First-principles data

Formula	Space group	Method	Remark	ΔE_f [eV atom⁻¹]
MnFe2Co3	P4/mmm	MACE-MPA-0 (machine-learned potential)	-	-0.05
CaSc4Ni5	P4/mmm	r2SCAN+rVV10	doubtful: it includes the strain energy of another functional's geometry	-0.37
Ti2Ag3	P4/nmm	DFT (PBEsol)	-	-0.02
Ga2AlAs2P	F222	SevenNet-0 (machine-learned potential)	-	0.01
Pd2CuAl3	P-3m1	OFR2	doubtful: it includes the strain energy of another functional's geometry	-0.66
Ti8C3N2	C2/m	r2SCAN meta-GGA	-	-1.21
ordered Mg0.5Zn0.5Se	Pmc2_1	r2SCAN meta-GGA	-	-1.14
Sc2InSe	P6_3/mmc	PET-OMAD-S (machine-learned potential)	-	-1.06
CoNi3B4	Pm	rev-vdW-DF2	doubtful: it includes the strain energy of another functional's geometry	-0.28
Sc3RuGa2Al3	P-62m	PET-MAD-S 1.6 (machine-learned potential)	-	-0.74
AgCuAlInTe4	I-4	r2SCAN meta-GGA	-	-0.39
LuIn5C3At6	P31m	PET-MAD-S 1.6 (machine-learned potential)	doubtful: it includes the strain energy of another functional's geometry	0.02